SrLaAg2Ga2 (#164) by PBEsol -> compression modulus 47 GPa
Mg2Sn2P3As (#5) by PET-MAD-S 1.6 (machine-learned potential) -> compression modulus 57 GPa
LaAu2GeSi (#107) by HISS -> compression modulus 113 GPa
LaPtZnAl2 (#107) by SevenNet-l3i5 (machine-learned potential) -> compression modulus 84 GPa
LaAu4 (#139) by PBEsol -> compression modulus 115 GPa
HfPd2P2 (#164) by PET-OMat-S (machine-learned potential) -> compression modulus 150 GPa
MgIn2GeN4 (I-42m) by PBEsol -> compression modulus 143 GPa
NbNiCd (F-43m) by MACE-MPA-0 (machine-learned potential) -> compression modulus 138 GPa
KLiTe (#187) by SevenNet-0 (machine-learned potential) -> compression modulus 20 GPa
CaPtWO6 (#149) by PBEsol -> compression modulus 107 GPa
ScAu5 (#216) by r2SCAN -> compression modulus 139 GPa
GdNiAs (#194) by SevenNet-0 (machine-learned potential) -> compression modulus 100 GPa
Li2NaAuO (#123) by SOGGA11 -> compression modulus 50 GPa
ScIrNiIn (#216) by MACE-MPA-0 (machine-learned potential) -> compression modulus 141 GPa
Cd6Te5Se (#8) by PET-OMat-S (machine-learned potential) -> compression modulus 36 GPa
CaZnAl2 (#166) by PBEsol -> compression modulus 49 GPa
YZr2Al (#123) by HSE12 -> compression modulus 80 GPa
TaMoPt2 (Pmmm) by MACE-MPA-0 (machine-learned potential) -> compression modulus 266 GPa
ZnVO3 (#63) by PBEsol -> compression modulus 130 GPa
Ir3In (I4/mmm) by PBEsol -> compression modulus 282 GPa
CaRuAl2 (P4/mmm) by SOGGA11 -> compression modulus 72 GPa
Sc4In3N7 (#71) by PBEsol -> compression modulus 197 GPa
CsRbCaFI3 (#44) by PET-MAD-S 1.6 (machine-learned potential) -> compression modulus 17 GPa
MgScTiCSn (Pmmm) by PBEsol -> compression modulus 112 GPa